Calculated properties

HSE gives CuZn2AlS4 in Pc a net spin moment of 0.00 μ_B/atom.

r2SCAN+rVV10 predicts that ordered BeTe0.25Se0.75 in Pmm2 has a net spin moment of 0.00 μ_B/atom.

r²SCAN predicts that RbSi6C6H12I in P21/m has a net spin moment of 0.00 μ_B/atom.

r2SCAN+rVV10 gives Ba5BiI5 in C2/m a net spin moment of 0.00 μ_B/atom.

r2SCAN+rVV10 gives the cesium magnesium iodide Cs2MgI4 in I4/mmm a net spin moment of 0.00 μ_B/atom.

r²SCAN predicts that BaMg27B48 in P-62m has a net spin moment of 0.00 μ_B/atom.

GGA-PBEsol predicts that C15 Al2Y has a net spin moment of 0.00 μ_B/atom.

r2SCAN+rVV10 gives the rubidium lead bismuth selenide RbPb2BiSe4 in Pmm2 a net spin moment of 0.00 μ_B/atom.

r²SCAN gives cubic sodium tungsten bronze W4Na3O12 in Im-3 a net spin moment of 0.00 μ_B/atom.

r²SCAN gives Sn14Co32Fe13Li3P2 in P-4m2 a net spin moment of 1.20 μ_B/atom.

HSE predicts that Ca5MgSnO8 in Immm has a net spin moment of 0.00 μ_B/atom.

r²SCAN gives the lithium zinc tantalum fluoride LiZn2Ta2F15 in R-3c a net spin moment of 0.00 μ_B/atom.

HSE gives cubic double perovskite BiYBa2O6 a net spin moment of 0.00 μ_B/atom.

GGA-PBEsol predicts that the rhenium cobalt boride ReCoB4 in Pmma has a net spin moment of 0.00 μ_B/atom.

r²SCAN gives Ti2TcAl intermetallic in Cmcm a net spin moment of 0.00 μ_B/atom.

r2SCAN+U+rVV10 gives Cs2W2O7 in P21212 a net spin moment of 0.00 μ_B/atom.

r²SCAN gives the niobium germanide NbGe2 in Cmcm a net spin moment of 0.00 μ_B/atom.

r2SCAN+rVV10 gives ScMgLa2SiN5 in P-1 a net spin moment of 0.00 μ_B/atom.

r²SCAN gives Ni3ZnGaAl intermetallic in P3m1 a net spin moment of 0.00 μ_B/atom.

r2SCAN+rVV10 gives the barium yttrium protactinium oxide Ba2YPaO6 in Fm-3m a net spin moment of 0.00 μ_B/atom.

GGA-PBEsol gives In3Hf2Sc7Sr2C3O2 in P4mm a net spin moment of 0.00 μ_B/atom.

r²SCAN gives the thallium gallium oxide Tl3Ga5O12 in P21 a net spin moment of 0.00 μ_B/atom.

r²SCAN gives Ta4Ge2C3 in P-3m1 a net spin moment of 0.00 μ_B/atom.

r²SCAN gives the magnesium titanium oxide Mg21Ti6O26 in Fm-3m a net spin moment of 0.00 μ_B/atom.